DFT results

compound	case	theory	remark	⁶⁹Ga Fermi-contact hyperfine constant [MHz]	gallium-69 principal hyperfine value of least magnitude [MHz]	gallium-69 principal hyperfine parameter A of intermediate magnitude [MHz]	largest-magnitude principal value of the ⁶⁹Ga hyperfine tensor [MHz]
non-crystalline In–Ga–Zn oxide with [In]:[Ga]:[Zn] = 2:3:1	Ga atom (neighbours O at 1.80, 1.89 and 1.89 Å; nearest metal In at 2.85 Å; 2.37 Å from the defect) with the most spin in its sphere at an O vacancy holding one H (charge 0; as H on metal; the missing O was bonded to 2 In, 1 Ga and 1 Zn; nearest metals In at 2.0 Å, Zn at 2.2 Å, Ga at 2.4 Å, In at 2.9 Å and Ga at 3.5 Å)	HSE06 on r²SCAN geometries	not checked against measurements; a learned potential made the glass; it may ionize in a larger cell; this method's Ga and In couplings were 30 to 70% too small in two measured radicals; the isotropic part lacks core polarization; this form is never the stable one in HSE06	1567	1494	1497	1710
non-crystalline Ga-Zn oxide of metal composition Ga:Zn = 1:1	Ga atom (neighbours O at 1.83, 1.84 and 1.85 Å; H at 1.66 Å; nearest metal Ga at 3.05 Å; 1.66 Å from the defect) at an O vacancy holding one H (charge 0; as H on metal; the missing O was bonded to 3 Ga; nearest metals Ga at 1.6 Å, Ga at 2.0 Å, Ga at 2.1 Å, Zn at 3.2 Å and Zn at 3.3 Å)	LAK on r²SCAN geometries	not checked against measurements; a learned potential made the glass; it may ionize in a larger cell; the isotropic part lacks core polarization; this form is never the stable one in HSE06	600	564	566	671
non-crystalline In-Ga oxide of metal composition In:Ga = 1:5	Ga atom (neighbours O at 1.85, 1.87, 1.88 and 1.88 Å; nearest metal Ga at 2.98 Å; 5.17 Å from the defect) at an O vacancy with one H 2.8 Å away (charge 0; as H on metal; the missing O was bonded to 1 In and 2 Ga; the metals nearest to the vacant site are Ga at 2.1 Å, In at 2.2 Å, Ga at 2.6 Å, In at 2.8 Å and Ga at 3.2 Å)	r2SCAN	not checked against measurements; a learned potential made the glass; this method's Ga and In couplings were 30 to 70% too small in two measured radicals; the isotropic part lacks core polarization; this form is never the stable one in HSE06	63.8	62.0	62.4	67.0